{"formula": "beta-trisilicon tetranitride", "case": "at a pressure of 4 GPa, P63 starting geometry", "xc": "PET-MAD-S 1.6 (machine-learned potential)", "enthalpy relative to the I-43d phase [meV atom⁻¹]": -72.75}